Computed values

| compound | symmetry | case | functional | remark | calculated band gap [eV] |
|---|---|---|---|---|---|
| KFeO₆Br | P312 | pressurized to 5 GPa | HSE | doubtful: two programs disagree under PBEsol | 3.00 |
| RbCuWO₄ | I4̄ | +3% equibiaxial strain in (001), other strain components zero | DD-r2SCANH | - | 4.27 |
| Nd2MnO4 | I4/mmm | - | GGA-PBEsol | - | 0.00 |
| Hf₂CoIn | P4/mmm | - | WC | - | 0.00 |
| ordered NbGa₀.₅Al₁.₅ | R3̄m | - | HSE | - | 0.00 |
| Na₂Zn₂GeSn | P6̄m2 | - | HSE | - | 0.00 |
| NpNi₂Ge₂ | I4/mmm | - | HSE12s | not the ground state | 0.00 |
| CsK₂I₃ | P3̄m1 | - | HSE | - | 4.80 |